Relaxed structures from a DFT study of these cases:
- dicarbonyl(cyclopentadienyl)cobalt adsorbed on a full inhibitor layer of acetic acid (bound by AcOH + OH* → C2H3O2* + H2O; 0.7 per nm²) on methylated amorphous SiO2 (a model of SiOCH), with 2.8 Si-CH3 and 1.4 OH per nm²
- the reaction CoCp(CO)2 → Co(C5H5)(CO)* + CO (CoCp(CO)2 = dicarbonyl(cyclopentadienyl)cobalt) at a full inhibitor layer of acetic acid (bound by AcOH + OH* → C2H3O2* + H2O; 0.7 per nm²) on methylated amorphous SiO2 (a model of SiOCH), with 2.8 Si-CH3 and 1.4 OH per nm²
- the reaction [C2H3O2]* + CoCp(CO)2 → [C2H3O2]Co(C5H5)(CO)* + CO (CoCp(CO)2 = dicarbonyl(cyclopentadienyl)cobalt) at a full inhibitor layer of acetic acid (bound by AcOH + OH* → C2H3O2* + H2O; 0.7 per nm²) on methylated amorphous SiO2 (a model of SiOCH), with 2.8 Si-CH3 and 1.4 OH per nm²
- the reaction O-H* + CoCp(CO)2 → O-Co(CO)2* + CpH (CoCp(CO)2 = dicarbonyl(cyclopentadienyl)cobalt) at a full inhibitor layer of acetic acid (bound by AcOH + OH* → C2H3O2* + H2O; 0.7 per nm²) on methylated amorphous SiO2 (a model of SiOCH), with 2.8 Si-CH3 and 1.4 OH per nm²

They can include metastable forms and reference structures, such as a clean host or a free molecule. Learned potentials proposed many of the starting structures, and made any amorphous part.

A slab (C12CoH27O58Si29), relaxed in r2SCAN+rVV10 with the first 34 atoms held:
127
Lattice="12.0481 0 0 -0.1842 12.0409 0 0 0 27.5" pbc="T T F"
H 6.495 8.504 6
H 1.397 2.37 6.221
H 5.891 4.253 6.189
H 11.44 11.547 6.235
O 0.269 11.591 6.618
O 0.771 2.226 6.933
O 8.161 3.645 7.092
H 10.633 4.226 7.212
Si 6.606 3.958 7.436
Si 6.571 8.685 7.449
Si 0.771 0.764 7.654
O 7.192 10.182 7.743
H 2.94 4.14 7.884
Si 9.444 3.98 8.027
O 5.941 2.668 8.148
O 7.549 7.546 8.092
O 5.076 8.57 8.086
O 2.237 0.405 8.21
O 6.488 5.182 8.481
O 9.145 0.083 8.704
O 11.695 0.874 8.784
O 9.067 5.368 8.81
O 3.884 10.753 8.875
O 9.703 2.679 8.951
Si 7.654 6.183 8.968
Si 7.948 10.878 9
Si 3.326 0.06 9.347
Si 10.2 1.178 9.301
Si 4.285 9.267 9.312
O 8.806 9.659 9.647
O 2.968 8.441 9.835
O 6.863 11.426 10.101
O 5.329 9.28 10.562
O 2.308 11.819 10.685
Si 3.011 4.293 9.332
O 2.998 5.888 9.471
O 4.474 1.164 9.659
Si 5.365 2.514 9.668
O 4.382 3.746 9.99
O 1.801 3.588 10.155
O 7.305 6.453 10.518
Si 2.85 7.023 10.578
O 6.539 2.628 10.803
O 10.326 1.091 10.906
Si 9.199 9.478 11.216
O 1.408 6.799 11.295
O 10.676 10.01 11.51
O 11.722 3.267 11.553
O 4.138 7.027 11.577
Si 1.296 3.304 11.67
O 9.017 7.961 11.714
Si 7.086 11.466 11.716
Si 10.466 2.334 11.932
O 9.038 3.153 11.886
Si 4.973 8.396 11.916
Si 7.571 2.41 12.035
Si 7.674 7.086 11.95
Si 2.001 0.277 12.139
O 7.933 0.846 12.062
O 8.168 10.347 12.095
O 1.945 1.914 12.22
O 0.319 11.783 12.314
O 6.41 7.957 12.514
O 1.686 4.57 12.644
Si 1.162 6.116 12.75
O 5.856 11.276 12.743
Si 11.425 10.595 12.817
O 3.992 9.234 12.877
O 8.004 5.964 13.041
O 2.773 11.599 13.222
O 10.768 1.813 13.425
O 11.7 6.129 13.356
O 0.206 9.321 13.37
O 7.048 2.766 13.529
H 9.171 3.884 13.742
O 1.927 7.158 13.751
O 10.373 11.245 13.891
Si 3.365 10.281 13.951
Si 1.149 8.47 14.365
Si 5.956 11.252 14.412
Si 10.271 0.695 14.478
O 9.15 4.274 14.627
Si 8.489 5.772 14.583
H 7.042 9.125 14.665
H 8.269 10.38 14.736
O 8.742 1.03 14.818
O 6.198 0.737 14.929
Si 7.341 1.878 14.905
Si 11.291 6.395 14.94
O 2.289 9.476 14.867
O 9.722 6.784 14.971
C 7.258 10.127 15.038
O 4.528 10.713 14.957
O 1.011 0.165 15.253
H 6.213 5.513 15.442
O 0.107 7.756 15.425
H 11.526 4.038 15.524
C 7.098 6.079 15.738
H 6.845 7.141 15.713
O 11.052 0.914 15.919
C 11.816 4.98 15.99
C 0.297 0.582 16.131
H 0.853 4.998 16.122
H 7.223 10.104 16.129
C 7.207 2.785 16.491
H 6.3 3.388 16.533
H 8.067 3.415 16.696
H 7.351 5.825 16.768
H 11.354 5.034 16.977
O 9.764 10.143 17.05
H 2.675 7.407 17.066
C 10.698 9.455 17.103
H 7.134 2.026 17.274
Co 0.062 8.525 17.276
C 0.709 0.826 17.545
H 2.492 10.009 17.632
H 1.687 0.391 17.727
H 0.75 1.905 17.714
C 1.984 7.845 17.774
C 1.883 9.228 18.056
H 12.011 0.418 18.225
C 1.016 7.116 18.543
H 0.893 6.045 18.561
C 0.778 9.374 18.944
C 0.258 8.061 19.259
H 0.402 10.301 19.348
H 11.48 7.856 19.922

A slab (C6H22O57Si29), relaxed in r2SCAN+rVV10 with the first 34 atoms held:
114
Lattice="12.0481 0 0 -0.1842 12.0409 0 0 0 25" pbc="T T F"
H 6.495 8.504 6
H 1.397 2.37 6.221
H 5.891 4.253 6.189
H 11.44 11.547 6.235
O 0.269 11.591 6.618
O 0.771 2.226 6.933
O 8.161 3.645 7.092
H 10.633 4.226 7.212
Si 6.606 3.958 7.436
Si 6.571 8.685 7.449
Si 0.771 0.764 7.654
O 7.192 10.182 7.744
H 2.94 4.14 7.884
Si 9.444 3.98 8.027
O 5.941 2.668 8.148
O 7.549 7.546 8.092
O 5.076 8.57 8.086
O 2.237 0.405 8.21
O 6.488 5.182 8.481
O 9.145 0.083 8.704
O 11.695 0.874 8.784
O 9.067 5.368 8.81
O 3.884 10.753 8.875
O 9.703 2.679 8.951
Si 7.654 6.183 8.968
Si 7.948 10.878 9.001
Si 3.326 0.06 9.347
Si 10.2 1.178 9.301
Si 4.285 9.267 9.312
O 8.806 9.659 9.647
O 2.968 8.441 9.835
O 6.863 11.426 10.101
O 5.329 9.28 10.562
O 2.308 11.819 10.685
Si 3.019 4.3 9.33
O 3.02 5.894 9.465
O 4.473 1.163 9.659
Si 5.366 2.512 9.668
O 4.386 3.745 9.991
O 1.804 3.604 10.151
O 7.309 6.458 10.518
Si 2.851 7.023 10.578
O 6.534 2.611 10.81
O 10.323 1.091 10.905
Si 9.205 9.476 11.21
O 1.405 6.795 11.278
O 11.726 3.268 11.534
O 10.683 10.027 11.47
O 4.135 7.031 11.582
Si 1.299 3.322 11.666
O 9.02 7.964 11.72
Si 7.095 11.462 11.714
Si 10.461 2.349 11.914
O 9.031 3.162 11.853
Si 4.967 8.402 11.919
Si 7.578 2.407 12.035
Si 7.675 7.087 11.955
Si 2.005 0.297 12.134
O 7.938 0.84 12.082
O 8.179 10.347 12.094
O 1.963 1.933 12.21
O 0.309 11.844 12.337
O 6.408 7.96 12.516
O 1.675 4.584 12.643
Si 1.148 6.134 12.743
O 5.862 11.251 12.733
Si 11.424 10.617 12.778
O 3.972 9.248 12.866
O 8.006 5.96 13.042
O 11.683 6.148 13.335
O 0.252 9.373 13.308
O 2.738 11.616 13.255
O 10.738 1.85 13.416
O 7.081 2.76 13.537
O 1.916 7.185 13.731
H 9.211 3.877 13.804
O 10.354 11.261 13.841
Si 3.351 10.281 13.958
Si 1.125 8.49 14.354
Si 5.97 11.223 14.398
Si 10.31 0.708 14.473
Si 8.489 5.783 14.59
O 9.134 4.277 14.68
H 7.101 9.102 14.658
H 8.289 10.392 14.733
O 6.255 0.702 14.91
O 8.805 1.076 14.919
Si 7.361 1.877 14.916
Si 11.303 6.485 14.923
O 2.26 9.503 14.88
O 4.537 10.704 14.944
O 9.71 6.805 14.961
C 7.284 10.11 15.033
O 0.054 7.854 15.386
H 6.223 5.48 15.47
H 11.58 4.142 15.563
O 11.353 0.749 15.723
C 7.087 6.091 15.734
H 6.79 7.139 15.665
C 11.863 5.1 15.996
H 0.902 5.121 16.097
H 7.23 10.086 16.124
H 6.062 3.233 16.447
C 7.062 2.796 16.475
H 7.782 3.574 16.699
C 11.608 1.546 16.807
H 9.921 2.836 16.761
H 7.349 5.893 16.774
H 11.439 5.166 16.999
O 0.685 1.701 17.176
H 7.065 2.065 17.287
C 10.392 2.134 17.452
H 9.662 1.352 17.665
H 10.678 2.65 18.364

A slab (C13CoH27O59Si29), relaxed in r2SCAN+rVV10 with the first 34 atoms held:
129
Lattice="12.0481 0 0 -0.1842 12.0409 0 0 0 27.5" pbc="T T F"
H 6.495 8.504 6
H 1.397 2.37 6.221
H 5.891 4.253 6.189
H 11.44 11.547 6.235
O 0.269 11.591 6.618
O 0.771 2.226 6.933
O 8.161 3.645 7.092
H 10.633 4.226 7.212
Si 6.606 3.958 7.436
Si 6.571 8.685 7.449
Si 0.771 0.764 7.654
O 7.192 10.182 7.743
H 2.94 4.14 7.884
Si 9.444 3.98 8.027
O 5.941 2.668 8.148
O 7.549 7.546 8.092
O 5.076 8.57 8.086
O 2.237 0.405 8.21
O 6.488 5.182 8.481
O 9.145 0.083 8.704
O 11.695 0.874 8.784
O 9.067 5.368 8.81
O 3.884 10.753 8.875
O 9.703 2.679 8.951
Si 7.654 6.183 8.968
Si 7.948 10.878 9
Si 3.326 0.06 9.347
Si 10.2 1.178 9.301
Si 4.285 9.267 9.312
O 8.806 9.659 9.647
O 2.968 8.441 9.835
O 6.863 11.426 10.101
O 5.329 9.28 10.562
O 2.308 11.819 10.685
Si 3.009 4.3 9.333
O 3.003 5.894 9.482
O 4.476 1.162 9.661
Si 5.365 2.515 9.67
O 4.38 3.744 9.989
O 1.791 3.602 10.145
O 7.305 6.465 10.516
Si 2.843 7.029 10.59
O 6.537 2.626 10.813
O 10.33 1.09 10.905
Si 9.209 9.475 11.207
O 1.405 6.816 11.311
O 10.697 10.009 11.45
O 11.733 3.266 11.563
O 4.132 7.039 11.59
Si 1.309 3.323 11.671
O 9.017 7.967 11.723
Si 7.101 11.465 11.711
Si 10.476 2.336 11.929
O 9.047 3.154 11.876
Si 4.963 8.409 11.923
Si 7.583 2.411 12.036
Si 7.668 7.094 11.953
Si 2.01 0.303 12.132
O 7.941 0.845 12.065
O 8.195 10.359 12.093
O 1.979 1.93 12.184
O 0.315 11.837 12.331
O 6.407 7.974 12.517
O 1.704 4.589 12.628
O 5.87 11.261 12.737
Si 1.164 6.124 12.769
Si 11.455 10.586 12.75
O 3.974 9.259 12.874
O 7.989 5.965 13.037
O 0.298 9.349 13.266
O 2.738 11.624 13.258
O 10.762 1.8 13.421
O 11.705 6.123 13.377
O 7.089 2.75 13.545
H 9.228 3.912 13.735
O 1.935 7.169 13.766
O 10.387 11.198 13.841
Si 3.345 10.292 13.964
Si 10.301 0.652 14.441
Si 1.14 8.482 14.354
Si 5.964 11.234 14.399
O 9.167 4.287 14.624
Si 8.497 5.78 14.577
H 7.017 9.085 14.682
H 8.261 10.324 14.694
O 8.785 0.979 14.849
O 6.244 0.713 14.923
Si 7.389 1.857 14.911
Si 11.293 6.496 14.949
O 9.7 6.828 14.943
O 2.261 9.508 14.89
O 4.532 10.719 14.949
C 7.255 10.091 15.031
O 1.682 2.601 15.107
H 6.231 5.459 15.444
O 0.039 7.887 15.378
C 7.101 6.046 15.74
H 6.815 7.099 15.726
O 11.271 0.776 15.766
H 11.398 4.208 15.838
C 1.752 1.902 16.031
H 0.843 5.097 16.149
C 11.802 5.179 16.119
H 7.227 10.09 16.123
H 10.021 10.294 16.388
C 7.263 2.753 16.503
H 6.363 3.367 16.547
H 4.627 1.16 16.609
H 8.131 3.373 16.71
H 7.366 5.789 16.766
C 11.209 12.003 16.823
H 11.464 5.421 17.13
C 10.089 11.08 17.147
H 9.139 11.618 17.153
H 7.176 1.997 17.289
Co 1.993 0.924 17.404
H 3.655 10.761 17.41
C 4.02 0.944 17.473
O 0.191 12.023 17.491
C 3.425 11.696 17.894
H 10.266 10.619 18.115
H 3.61 2.987 18.328
C 3.472 1.919 18.39
O 10.877 2.35 18.382
C 11.867 2.851 18.627
C 2.586 11.887 19.026
C 2.719 1.229 19.367
H 2.027 11.107 19.522
H 2.173 1.667 20.186

A slab (C12CoH27O58Si29), relaxed in r2SCAN+rVV10 with the first 34 atoms held:
127
Lattice="12.0481 0 0 -0.1842 12.0409 0 0 0 27.5" pbc="T T F"
H 6.495 8.504 6
H 1.397 2.37 6.221
H 5.891 4.253 6.189
H 11.44 11.547 6.235
O 0.269 11.591 6.618
O 0.771 2.226 6.933
O 8.161 3.645 7.092
H 10.633 4.226 7.212
Si 6.606 3.958 7.436
Si 6.571 8.685 7.449
Si 0.771 0.764 7.654
O 7.192 10.182 7.743
H 2.94 4.14 7.884
Si 9.444 3.98 8.027
O 5.941 2.668 8.148
O 7.549 7.546 8.092
O 5.076 8.57 8.086
O 2.237 0.405 8.21
O 6.488 5.182 8.481
O 9.145 0.083 8.704
O 11.695 0.874 8.784
O 9.067 5.368 8.81
O 3.884 10.753 8.875
O 9.703 2.679 8.951
Si 7.654 6.183 8.968
Si 7.948 10.878 9
Si 3.326 0.06 9.347
Si 10.2 1.178 9.301
Si 4.285 9.267 9.312
O 8.806 9.659 9.647
O 2.968 8.441 9.835
O 6.863 11.426 10.101
O 5.329 9.28 10.562
O 2.308 11.819 10.685
Si 3.007 4.3 9.333
O 2.998 5.893 9.484
O 4.475 1.162 9.661
Si 5.363 2.516 9.669
O 4.379 3.745 9.989
O 1.79 3.599 10.142
O 7.307 6.465 10.517
Si 2.842 7.029 10.592
O 6.537 2.627 10.81
O 10.33 1.091 10.905
Si 9.21 9.477 11.207
O 1.403 6.819 11.313
O 10.697 10.015 11.454
O 11.734 3.267 11.563
O 4.132 7.038 11.589
Si 1.31 3.322 11.671
O 9.018 7.969 11.722
Si 7.1 11.465 11.711
Si 10.475 2.338 11.927
O 9.046 3.156 11.872
Si 4.963 8.408 11.922
Si 7.582 2.413 12.033
Si 7.67 7.095 11.953
Si 2.013 0.302 12.133
O 7.937 0.846 12.067
O 8.196 10.361 12.093
O 1.981 1.93 12.182
O 0.319 11.837 12.337
O 6.408 7.973 12.516
O 1.708 4.59 12.623
O 5.87 11.254 12.734
Si 1.165 6.124 12.771
Si 11.453 10.59 12.756
O 3.973 9.256 12.875
O 7.994 5.967 13.038
O 0.289 9.348 13.274
O 2.744 11.624 13.258
O 10.757 1.806 13.42
O 11.709 6.115 13.386
O 7.087 2.755 13.541
H 9.229 3.91 13.744
O 1.935 7.17 13.767
O 10.388 11.206 13.847
Si 3.346 10.291 13.965
Si 10.298 0.66 14.444
Si 1.139 8.482 14.356
Si 5.965 11.229 14.397
O 9.162 4.286 14.632
Si 8.498 5.781 14.579
H 7.03 9.087 14.68
H 8.268 10.334 14.701
O 6.242 0.712 14.911
O 8.782 0.989 14.854
Si 7.382 1.86 14.905
O 9.703 6.826 14.948
O 2.26 9.509 14.89
Si 11.296 6.491 14.958
C 7.261 10.094 15.032
O 4.535 10.713 14.95
O 1.648 2.637 15.069
H 6.228 5.468 15.437
O 0.043 7.882 15.384
C 7.098 6.053 15.736
H 6.814 7.107 15.719
O 11.26 0.799 15.773
H 11.407 4.202 15.855
C 1.742 1.948 16.001
C 11.8 5.178 16.135
H 7.228 10.091 16.124
H 0.841 5.103 16.172
H 10.151 10.243 16.384
C 7.235 2.757 16.496
H 6.328 3.36 16.529
H 4.646 1.114 16.558
H 8.093 3.389 16.706
H 7.356 5.797 16.765
C 11.235 12.02 16.82
H 11.45 5.421 17.142
C 10.157 11.043 17.133
H 9.177 11.524 17.106
H 7.148 2.003 17.283
Co 2.011 0.991 17.379
C 4.039 0.965 17.436
O 0.395 0.045 17.493
H 3.621 10.788 17.514
C 3.414 11.758 17.938
H 10.335 10.603 18.11
H 3.685 3.066 18.161
C 3.518 2.007 18.291
C 2.771 -0.001 19.061
C 2.754 1.401 19.316
H 2.012 11.306 19.607
H 2.232 1.901 20.116
